DFT results

TASK predicts that rhombohedral TiNBr [R$\bar{3}$m] has a hole effective mass m$_{h}$* harmonically averaged over directions of 1.249 m_0.
GGA-PBEsol gives orthorhombic Bi$_{2}$Se$_{3}$ (ε_[010] = -1.5%, uniaxial) (remark: doubtful) a hole effective mass m$_{h}$* harmonically averaged over directions of 1.169 m_0. Experimentally, unstrained Bi2Se3 (R-3m) has a hole mass of 0.12 m_e.
optB86b-vdW gives monoclinic Mg$_{4}$CdZnS$_{6}$ [P2/m] (at 2 GPa) a hole effective mass m$_{h}$* harmonically averaged over directions of 0.754 m_0.
WC gives orthorhombic CdMgSeTe [Pmn2$_{1}$] a hole effective mass m$_{h}$* harmonically averaged over directions of 0.497 m_0.
r²SCAN gives cubic K$_{3}$NaNb$_{4}$O$_{12}$ [Im$\bar{3}$m] (remark: doubtful) a hole effective mass m$_{h}$* harmonically averaged over directions of 1.499 m_0.
SG4 predicts that triclinic C$_{14}$H$_{4}$Se$_{12}$ [P$\bar{1}$] has a hole effective mass m$_{h}$* harmonically averaged over directions of 1.321 m_0.
r²SCAN predicts that Na2TlInI4 [Imma] has a hole effective mass m$_{h}$* harmonically averaged over directions of 1.327 m_0.
GGA-PBEsol predicts that tetragonal Li$_{2}$BrI [P4/mmm] (remark: doubtful) has a hole effective mass m$_{h}$* harmonically averaged over directions of 0.836 m_0.
r²SCAN predicts that rhombohedral Mg$_{7}$S$_{2}$Se$_{2}$Te$_{3}$ [R3m] has a hole effective mass m$_{h}$* harmonically averaged over directions of 0.555 m_0.
r²SCAN gives rhombohedral CaLa$_{2}$GeO$_{6}$ [R$\bar{3}$] a hole effective mass m$_{h}$* harmonically averaged over directions of 1.392 m_0, a shear modulus (VRH average) of 56.44 GPa, a Hill-averaged Young's modulus of 149.3 GPa, a single-crystal elastic constant C11 of 245.6 GPa and a single-crystal elastic constant C12 of 100.4 GPa.
r²SCAN predicts that Y2SeO6 [I-42m] (-2% biaxial strain in the (110) plane) (remark: doubtful) has a hole effective mass m$_{h}$* harmonically averaged over directions of 1.773 m_0.
GGA-PBEsol gives tetragonal GdCdAsO [P4/nmm] a hole effective mass m$_{h}$* harmonically averaged over directions of 0.244 m_0 and a maximum atom-resolved spin moment of 6.763 Bohr magnetons.
r²SCAN gives triclinic InTaO$_{4}$ [P1] (remark: doubtful) a hole effective mass m$_{h}$* harmonically averaged over directions of 6.668 m_0.
HSE predicts that CaPAsO6 [P312] (remark: doubtful) has a hole effective mass m$_{h}$* harmonically averaged over directions of 5.432 m_0.
WC predicts that monoclinic BaScAgSe$_{3}$ [P2$_{1}$/m] ((001) plane strained biaxially by +1.6%) has a hole effective mass m$_{h}$* harmonically averaged over directions of 0.476 m_0.
r²SCAN predicts that LiIO3 [P63] (+2% uniaxial strain along [0001]) has a hole effective mass m$_{h}$* harmonically averaged over directions of 8.201 m_0.
DFT-LDA predicts that rhombohedral GeBi$_{2}$Te$_{4}$ [R$\bar{3}$m] (ε_[11$\bar{2}$0] = -1.2%, uniaxial) has a hole effective mass m$_{h}$* harmonically averaged over directions of 0.054 m_0, an E(ε) − E(0) of 0.921 meV per atom and a longitudinal stress in uniaxial tension (+) or compression (−) of -0.784 GPa.
rev-vdW-DF2 gives orthorhombic F [Fmmm] (at 4 GPa) (remark: doubtful) a hole effective mass m$_{h}$* harmonically averaged over directions of 2.065 m_0.
EV93 gives triclinic C$_{4}$H$_{5}$N$_{3}$O$_{2}$ [P1] (at 4 GPa) a hole effective mass m$_{h}$* harmonically averaged over directions of 1.526 m_0.
HSE06+D3(BJ) predicts that triclinic C$_{4}$H$_{4}$GaI$_{3}$N$_{2}$ [P$\bar{1}$] ((001) plane strained biaxially by -0.8%) (remark: doubtful) has a hole effective mass m$_{h}$* harmonically averaged over directions of 2.089 m_0.
BEEF-vdW predicts that trigonal PbBeZn$_{2}$Te$_{4}$ [P3m1] has a hole effective mass m$_{h}$* harmonically averaged over directions of 0.347 m_0 and a median optical transition energy of 3.663 eV.
r²SCAN gives AgBC4N4 [P-43m] (+1.6% uniaxial strain along [001], other dimensions held) (remark: doubtful) a hole effective mass m$_{h}$* harmonically averaged over directions of 4.781 m_0.
r²SCAN+D3(BJ) predicts that tetragonal CuAlS$_{2}$ [P4$_{2}$/m] has a hole effective mass m$_{h}$* harmonically averaged over directions of 1.040 m_0. Experimentally, CuAlS2 (I-42d) has a hole mass of 1.1 m_e (single crystal, heavy holes, topmost valence band V1, from exciton translation mass 1.0-1.3, exciton reflectivity analysis).
r²SCAN+D3(BJ) predicts that C12H8AuN5O3 [C2] (-0.75% biaxial strain in the (001) plane) (remark: doubtful) has a hole effective mass m$_{h}$* harmonically averaged over directions of 2.232 m_0.